Computed values

r2SCAN gives Sr3(BO3)As [P63/mmc] a static relative permittivity of 11.5.